Computed values

According to DFT (r2SCAN), the F_C–Sc_Si pair in 4H-silicon carbide (4H polytype, 0 charge state, at the C site with 4 Si neighbors at 1.89 Å and the Si site with 4 C neighbors at 1.89–1.90 Å) has a C Bader charge (mean of 2 atoms, 2.5 Å from defect centre) of -2.60 e, a net Bader charge of one silicon atom located 2.5 Å from the center of the defect, for the lower-valued of 2 kinds of site there of 2.02 e, a Si QTAIM charge (single atom, 2.5 Å from the defect centre, higher-valued of 2 site types there) of 2.86 e, an atoms-in-molecules (AIM) charge of one silicon atom 2.6 Å from the defect's center of 2.02 e, an atoms-in-molecules (AIM) charge of one carbon atom 2.9 Å from the defect's center of -2.63 e and a C Bader charge (mean of 2 atoms, 3.0 Å from defect centre) of -2.76 e.

At the r²SCAN+rVV10 level, an m-ZrO2 (001) slab in vacuum (P21/c, 6 cation layers) ((2×1) surface supercell, unpassivated, 1 Al_Zr + 1 F_O per 54 Å², dopants in the subsurface (second) cation layer) (remark: not checked against measurements) shows an average bond-vector distortion on doping, cation layer 1 counted from the dopant side of 0.25 Å, an average bond-vector distortion on doping, cation layer 2 counted from the dopant side of 0.26 Å, an average bond-vector distortion on doping, cation layer 3 counted from the dopant side of 0.06 Å, an average bond-vector distortion on doping, cation layer 4 counted from the dopant side of 0.02 Å, an average bond-vector distortion on doping, cation layer 5 counted from the dopant side of 0.01 Å and an average bond-vector distortion on doping, cation layer 6 counted from the dopant side of 0.01 Å.

At the r²SCAN with half a core hole level, an O atom (neighbours Ga at 2.01 Å (which has 6 O), In at 2.07 Å (6 O), In at 2.11 Å (6 O)) in amorphous In-Ga oxide (In:Ga = 2:1) (defect-free, quenched sample 3, 1 eV broadening, energy scale calibrated to ZnO's measured peak) (remark: such values missed their lab check; a learned potential made the glass) shows a leading-edge position of the O K-edge XAS at σ_abs = 0.25 Mb of 531.08 eV, an E_centroid (O K-edge XAS, 528–548 eV) of 538.63 eV, a position of the 1st of 2 absorption peaks at the O K edge of 533.2 eV and an energy of the 2nd of 2 maxima in the oxygen K-edge X-ray absorption spectrum of 539.6 eV.

According to hybrid DFT (HSE06), the O interstitial near the interfaces of a Hf0.5Zr0.5O2/SiO2/Si(001) gate stack (SiO2 on the lower Si(001) face, interface 4, 0.1 Å into the Si, bonded to 2 Si for q = 0, to 2 Si for q = -2) (remark: one site in one model; the defect moves or rebonds away from this site) has a net magnetic moment (spin only) in charge state 0 of 0.00 μB, a distance from the O atom to its nearest bonded neighbor, Si, in the 0 charge state of 1.601 Å and a net atomic charge on the O atom from IAO population analysis, charge state 0 of -0.92 e.

According to hybrid DFT (HSE06), the Sr_Hf–W_Hf pair in m-hafnia (charge -1, spin 1/2, about C1 symmetry, nucleus: Hf with 7 O at 2.04 to 2.22 Å, 3.39 Å from the atom with the most spin) (remark: hardly checked against measurements for such a metal; the isotropic part lacks core polarization) has a smallest-magnitude principal value of the ¹⁷⁷Hf hyperfine tensor of 20.4 MHz, a hafnium-177 hyperfine interaction tensor eigenvalue with the middle absolute value of 21.0 MHz and a principal component of A(¹⁷⁷Hf) with the largest absolute value of 22.7 MHz.

According to RPBE on rescaled r²SCAN geometries, He bound to the O vacancy in iridium dioxide (space group P4_2/mnm) (He at O vacancy, 5 O and 2 Ir neighbours, vacancy formation included, He gas and elemental O references) (remark: not checked against measurements) has an E_sol (no ZPE) of 4.91 eV and a solution energy E_sol with r²SCAN ZPE of 5.01 eV.

According to r²SCAN+rVV10, 3-atom platinum cluster on the (111) surface of silicon, each top Si atom capped by one H (putative global minimum, including any reaction with the surface) (remark: this method missed its lab check; it reacts with the surface, and a lower structure may well be missing) has a −E_form per atom of the adsorbed cluster, relative to isolated adatoms (positive = stable) of 0.46 eV and an excess energy per atom relative to the bulk metal of 0.73 eV.

According to DFT (r2SCAN), a free-standing 3.09 nm thick (101) film of Os2Al3 (space group I4/mmm) (51 atomic layers, both faces Al-terminated and cut 0.59 Å above the next Al layer, 300 K, current along [010], by projection on atomic spheres) (remark: magnetic here, unlike the bulk, perhaps spuriously; functionals differ widely on its moments) has a G_layer/G_total (ballistic, layer 1 from the top, Al) of 0.3 %, a G_layer/G_total (ballistic, layer 2 from the top, Al) of 0.7 %, a G_layer/G_total (ballistic, layer 3 from the top, Os) of 5.7 %, a G_layer/G_total (ballistic, layer 4 from the top, Os) of 3.1 %, a G_layer/G_total (ballistic, layer 5 from the top, Al) of 0.4 % and a G_layer/G_total (ballistic, layer 6 from the top, Al) of 0.2 %.

According to r²SCAN+rVV10, the etch step (*Ge)SiH3 + HF(g) + H2O(g) → *GeH + H2O(g) + SiH3F(g) (HF breaking the last Si-Ge back bond, with H2O as the proton's relay) on (111) surface of germanium with every outermost atom terminated by a single hydrogen atom (computational cell spanning 1.25 nm² in the surface plane) has a change in outward dipole moment per cell after the reaction step and removal of any gaseous product, relative to the surface before the step of -0.01 e Å.

According to LC-ωPBE-D3(BJ)/SMD//B3LYP-D4, the aqueous Ge(OH)3-Cl + HCl reaction (Ge-Cl cleavage) (explicit solvation by 3 extra waters, 1 molar etchant in preassociated form, associative channel) (remark: this method missed its lab check) has an effective activation Gibbs energy at 25 °C (maximum rise above the lowest preceding minimum, reactants included) of 30.2 kJ/mol and a log10(k_Eyring/s⁻¹) per bond at 25 °C with 1 mol/L pre-associated etchant of 7.5.

According to PBEsol ΔSCF on r²SCAN+rVV10 geometries, a Si atom (in H2IO3Si; bonded to H, O and I, and to O of the surface) of the adsorbed product of the step O-SiH2I* + O3 → O-SiHI(OOOH)* (earlier: SiH2I2 binds at O-H and loses I as HI) on α-cristobalite SiO2(101) with 4.9 Q³ silanols/nm² (surface coverage 0.61 nm⁻²) (remark: not checked against measurements; the product may have lower forms) has a ΔBE(Si 2p3/2) vs. Si bonded to 2 H and 2 I in SiH2I2(g) of 0.27 eV.

According to DD-PBE0 on HSE06 geometries, C on Al's site next to C on O's site in α-Al2O3 (space group R-3c) (charge 0, spin 1/2, about C1 symmetry, nucleus: O with 1 C at 1.36 Å and 3 Al at 1.93 to 2.23 Å, 2.36 Å from the atom with the most spin) has a ¹⁷O Fermi contact term of -16.4 MHz, an anisotropic ¹⁷O hyperfine coupling constant b (A∥ = a + 2b) of -5.15 MHz, a ¹⁷O quadrupolar coupling constant CQ of -8.91 MHz and a Voronoi spin population of the atom of 0.022 electrons.

At the r²SCAN molecular dynamics level, the O recoil in IGZO (Ga/Zn-ordered layered cell with b shortest and c longest, coordinated by 2 Ga and 2 Zn, 182-atom cell, 0 K, kick direction [0.08 1 0.03], 40° off the closest bond direction, missing the O atom 3.2 Å downrange by 0.6 Å, one MD trajectory at 17.2 eV recoil energy) (remark: may be off, as a trajectory didn't conserve energy well) shows a displacement of the primary knock-on atom from its lattice site at 3.12 fs of 0.44 Å, a displacement of the primary knock-on atom from its lattice site at 3.91 fs of 0.55 Å, a displacement of the primary knock-on atom from its lattice site at 5.5 fs of 0.76 Å, a displacement of the primary knock-on atom from its lattice site at 8.91 fs of 1.15 Å, a displacement of the primary knock-on atom from its lattice site at 12.76 fs of 1.54 Å and a displacement of the primary knock-on atom from its lattice site at 18.79 fs of 2.10 Å.

At the DFT (r2SCAN) level, a near-interface Ge dangling bond with two Si and one Ge back-bonds at SiO2 on strain-relaxed Si0.5Ge0.5(001) (1.4 Å into the Si0.5Ge0.5 from interface 1, total charge +1, reaction: Ge-H → bare Ge + H in a nearby bond) (remark: one path at one site in one model; the same calculation in HSE06 missed its lab check) shows an ETS − EFS of 0.47 eV.

At the optB88-vdW//rev-vdW-DF2 level, the bond scission of adsorbed CCCHCHO that gives CHCHCC* and O* on iridium (100) (remark: not checked against measurements) shows a reaction energy E_rxn, non-interacting separate adsorbates of -0.25 eV.

According to PBE0-D3(BJ)//ωB97X-D3(BJ), the gas-phase ligand exchange Ni(Me-amd)2 + SiH2Cl2 → Ni(Me-amd)Cl + SiH2ClN(C(CH3)(NCH3))(CH3) (Me-amd: N,N'-dimethylacetamidinate) (remark: not checked against measurements) has a TS enthalpy at 298 K vs. separated reactants (triplet path, step 2 of 2) of -21.1 kJ/mol.

At the optB88-vdW//rev-vdW-DF2 level, NH2NH on Cp-precovered Ru(10-15) (1.8 Cp/nm²) (1.69 nm² of surface per periodic cell) (remark: the same calculation in rev-vdW-DF2 missed its lab check on clean surfaces; the clean surface was searched harder than the layer; the clean surface's cell may differ in width) shows a weakening of adsorption relative to the clean surface (positive if weaker) of 0.26 eV.

According to ωB97M-V//ωB97X-D3(BJ), gaseous Fe(CO)2(NO)2 (name: dicarbonyldinitrosyliron) (remark: spin-contaminated) has an energy change on structural relaxation of the cation after vertical ionization of -0.44 eV.

At the detailed balance with unit sticking on rev-vdW-DF2 level, Hf(CH3O)(MeCp)2(CH3) adsorbed on Hf/N-terminated HfN(100) (remark: this method missed its lab check on binding energies) shows a log10 k_des (s⁻¹) at 200 °C of -4.4, a log10 k_des (s⁻¹) at 300 °C of -0.2 and a log10 k_des (s⁻¹) at 400 °C of 2.7.

According to DFT (PBEsol), oxygen-deficient Al-doped rutile TiO2 (2 Ti-site Al and 1 O vacancy in 8 f.u.) (lowest arrangement found, (101) film strained 50% of the way to the lattice of MoO2, space group P1) (remark: not checked against measurements; the film keeps a shear from its dopants' order) has an in-plane lattice-mismatch strain via basal parameter a (negative if compressive) of 3.27 % and an in-plane strain imposed via lattice parameter c (positive = tensile) of -2.96 %.

According to harmonic transition-state theory on r²SCAN+rVV10//rev-vdW-DF2, the ligand-dissociation step Pt(cyclo[C(CH2)CHCHCHCH])(CH3)3* ⟶ Pt(CH3)3* + cyclo[C(CH2)CHCHCHCH]* at the Pt(111) surface (remark: the same calculation in rev-vdW-DF2 missed its lab check on barriers) has a log10 of the reverse reaction rate per site in s⁻¹ at unit coverages and 300 °C of -1.5.

At the RPBE//rev-vdW-DF2 level, Rh(CH2CHCH2)(CO)2 on CO/Rh(111) at a precoverage of 7.9 CO/nm² (1.01 nm² of surface per periodic cell) (remark: the same calculation in rev-vdW-DF2 missed its lab check on clean surfaces) shows an adsorption energy (negative values indicate binding) of 0.50 eV and a weakening of adsorption relative to the clean surface (positive if weaker) of 2.12 eV.

According to ωB97M-V//r²SCAN+rVV10, the reaction GaBr2* + F* + HBr(g) → GaBr3* + HF(g) at the added Ga atom (originally bonded to 6 F) on GaF3(01-12) with an extra GaF3 formula unit (simulation cell with a 2.01 nm² cross-section parallel to the surface) (remark: not checked against measurements; a state may be metastable) has a reaction energy of the ligand's uptake of -0.17 eV.

According to ωB97X-D3(BJ), gaseous CoCp(CO)(thf)⁻ (doublet, in loosely held pieces, anion of: carbonyl(cyclopentadienyl)(tetrahydrofuran)cobalt) has a vibrational zero-point energy of 5.696 eV.

At the G0W0@ωB97X-D3(BJ)//ωB97X-D3(BJ) level, gaseous Ge(NH2)(dmamp) (name: amido(1-dimethylamino-2-methyl-2-propoxo)germanium) (remark: not checked against measurements) shows a vertical ionization energy from occupied level 25 (counted from the HOMO, degenerate levels as one) of 28.9 eV and a vertical ionization energy from occupied level 26 (counted from the HOMO, degenerate levels as one) of 29.9 eV.

At the DFT (r2SCAN) level, Au substituting for Cu at the Σ5 (210)[001] symmetric tilt grain boundary in fcc Cu (one Au atom per 0.14 nm² of boundary, pulled along its normal at 0 K with the lateral lattice held, 30-site bicrystal 3.6 Å across at its narrowest with boundaries 12 Å apart, strain counted from the clean bicrystal's length, tension positive) shows a normal stress at 0% elongation of -5.3 GPa, a normal stress at 3% elongation of 1.0 GPa, a normal stress at 6% elongation of 6.2 GPa, a normal stress at 9% elongation of 10.3 GPa, a normal stress at 12% elongation of 13.7 GPa and a normal stress at 15% elongation of 16.3 GPa.

At the ωB97M-V//ωB97X-D3(BJ) level, gaseous Y(OH)(OEt) (name: ethoxo(hydroxo)yttrium) (remark: not checked against measurements) shows an AEA of 0.78 eV.

At the harmonic transition-state theory on r²SCAN+rVV10//rev-vdW-DF2 level, the reaction SiFI* → SiI* + F* on Si/Ti-terminated C54-TiSi2(131) (axes a < b < c) (remark: the same calculation in rev-vdW-DF2 missed its lab check on barriers) shows a log10 of the reverse reaction rate per site in s⁻¹ at unit coverages and 300 °C of 6.2.

At the CCSD(T)//ωB97X-D3(BJ) level, dissociative electron capture by gaseous TiCl3(OAc) to form the TiCl3⁻ anion and neutral OAc (remark: not checked against measurements; some of this molecule's thresholds have a large triples correction) shows a thermodynamic threshold energy at 0 K of 2.37 eV.

At the HSE06 on r²SCAN+rVV10 geometries level, an anti-aligned MgCl2 bilayer in the AbC AcB registry (stacking sequence read from the bottom up, capital letters denote anions) (remark: not checked against measurements) shows a highest valence-band energy minus the top-side vacuum energy, at 0.21 of the way from the Γ point to the K point of -9.145 eV, a contribution of layer 1 from the bottom to the valence band maximum of 49 % and a contribution of layer 2 from the bottom to the valence band maximum of 51 %.

At the DFT (PBEsol) level, interphase-boundary diffusion of P along coincidence-matched Rh(111)/N-terminated WC-prototype TaN(0001) (domain-matched at 16:13 surface unit cells, 13.9° twist, TaN carrying strains of 1.5% and 1.5%) (remark: the same calculation in r2SCAN missed its lab check; an idealized interface) shows an activation energy for migration of the P–vacancy pair on Rh sites along [-101] of 1.53 eV and an activation energy for migration of the P–vacancy pair on Rh sites along [1-21] of 1.53 eV.

According to TASK on r²SCAN geometries, crystalline GaAlAs2 (P-4m2) with 3.4×10²⁰ cm⁻³ of S impurities at 1.56% As-site occupancy (long-range-ordered alloy, regularly spaced neutral dopants, constrained to the pristine r2SCAN cell, no SO coupling) (remark: not checked against measurements) has a Fermi-surface band velocity as a fraction of the undoped band's, corrected for folding by the dopant superlattice of 0.98, a band-unfolding weight on the Fermi surface of 73 %, a S contribution to the band at the Fermi level of 4.4 % and a pre-doping band weight on the replaced atom at EF of 0.6 %.